Simulation summary

rev-vdW-DF2 run on CH2OH(ads) → CH2(ads) + OH(ads) on Rh(211) finished: dTS(C-O), breaking bond = 2.40 Å, ν_imag of the transition state (magnitude, slab frozen) = 144 cm-1, q_ads(TS), net Bader charge = -0.36 e, E_ZPE(TS) − E_ZPE(IS) = -0.13 eV
rev-vdW-DF2 run on the reaction cyclo[C(CH2CH3)CH(O)CHCHCHCH]* → PhEt* + O* on Ru(10-11), PhEt: ethylbenzene finished: dTS(C-O), breaking bond = 1.83 Å, ν_imag of the transition state (magnitude, slab frozen) = 423 cm-1, q_ads(TS), net Bader charge = -0.98 e, E_ZPE(TS) − E_ZPE(IS) = -0.02 eV
rev-vdW-DF2 run on reaction CH3OH* → CH3* + OH* on Ir(111) precovered with 1.9 (EtCp) per nm², 1.61 nm² cell finished: dTS(C-O), breaking bond = 2.15 Å, ν_imag of the transition state (magnitude, slab frozen) = 496 cm-1, q_ads(TS), net Bader charge = -0.28 e, E_ZPE(TS) − E_ZPE(IS) = -0.11 eV
rev-vdW-DF2 run on decomposition of surface-bound CH3O to surface-bound CH3 and oxygen adatom on Ni(111) finished: dTS(C-O), breaking bond = 1.88 Å, ν_imag of the transition state (magnitude, slab frozen) = 503 cm-1, q_ads(TS), net Bader charge = -0.62 e, E_ZPE(TS) − E_ZPE(IS) = -0.10 eV
rev-vdW-DF2 run on the reaction CH3OH* → CH3* + OH* on Mo(110) (remark: a lower path, on which other bonds change too, may exist) finished: dTS(C-O), breaking bond = 2.00 Å, ν_imag of the transition state (magnitude, slab frozen) = 482 cm-1, q_ads(TS), net Bader charge = -0.42 e, E_ZPE(TS) − E_ZPE(IS) = -0.17 eV
rev-vdW-DF2 run on decomposition of surface-bound CH2CO to surface-bound CH2C and oxygen adatom on W(110) finished: dTS(C-O), breaking bond = 1.87 Å, ν_imag of the transition state (magnitude, slab frozen) = 442 cm-1, q_ads(TS), net Bader charge = -1.51 e, E_ZPE(TS) − E_ZPE(IS) = -0.06 eV
rev-vdW-DF2 run on the reaction CH2OH* → CH2* + OH* on Si-terminated MnP-type RhSi(011) (axes b < a < c) finished: dTS(C-O), breaking bond = 1.91 Å, ν_imag of the transition state (magnitude, slab frozen) = 332 cm-1, q_ads(TS), net Bader charge = -0.57 e, E_ZPE(TS) − E_ZPE(IS) = -0.05 eV
rev-vdW-DF2 run on CO2(a) → CO(a) + O(a) on the Si-terminated (112) face of the tetragonal polymorph of WSi2 finished: dTS(C-O), breaking bond = 2.09 Å, ν_imag of the transition state (magnitude, slab frozen) = 246 cm-1, q_ads(TS), net Bader charge = -1.59 e, E_ZPE(TS) − E_ZPE(IS) = -0.05 eV
rev-vdW-DF2 run on decomposition of surface-bound OCHNCHC(O)O to surface-bound OCHNCHCO and oxygen adatom on Cu(111) finished: dTS(C-O), breaking bond = 2.50 Å, ν_imag of the transition state (magnitude, slab frozen) = 41 cm-1, q_ads(TS), net Bader charge = -1.47 e, E_ZPE(TS) − E_ZPE(IS) = -0.05 eV
rev-vdW-DF2 run on the reaction CHOH* → CH* + OH* on Si-terminated Mo3Si(110) finished: dTS(C-O), breaking bond = 1.97 Å, ν_imag of the transition state (magnitude, slab frozen) = 382 cm-1, q_ads(TS), net Bader charge = -1.31 e, E_ZPE(TS) − E_ZPE(IS) = -0.08 eV
rev-vdW-DF2 run on the reaction CH2C(O)CHC(CH2)O* → CH2CCHC(CH2)O* + O* on Ni/Si-terminated NiSi(010) (axes b < a < c) finished: dTS(C-O), breaking bond = 1.96 Å, ν_imag of the transition state (magnitude, slab frozen) = 389 cm-1, q_ads(TS), net Bader charge = -2.72 e, E_ZPE(TS) − E_ZPE(IS) = -0.12 eV
rev-vdW-DF2 run on the reaction CH2CHCH2O* → CH2CHCH2* + O* on Co(0001) finished: dTS(C-O), breaking bond = 1.93 Å, ν_imag of the transition state (magnitude, slab frozen) = 443 cm-1, q_ads(TS), net Bader charge = -1.03 e, E_ZPE(TS) − E_ZPE(IS) = -0.07 eV
rev-vdW-DF2 run on the reaction CH3OH* → CH3* + OH* on Al-terminated RuAl(100) (remark: a structure isn't fully relaxed) finished: dTS(C-O), breaking bond = 2.28 Å, ν_imag of the transition state (magnitude, slab frozen) = 253 cm-1, q_ads(TS), net Bader charge = -0.83 e, E_ZPE(TS) − E_ZPE(IS) = -0.20 eV
rev-vdW-DF2 run on O-loss step CH3C(O)CHC(CH2)O* → CH3CCHC(CH2)O* + O* on the ScSi(010) slab (Sc/Si-terminated, bulk cell edges c < a < b) (remark: the surface itself rearranges) finished: dTS(C-O), breaking bond = 1.96 Å, ν_imag of the transition state (magnitude, slab frozen) = 374 cm-1, q_ads(TS), net Bader charge = -2.52 e, E_ZPE(TS) − E_ZPE(IS) = -0.08 eV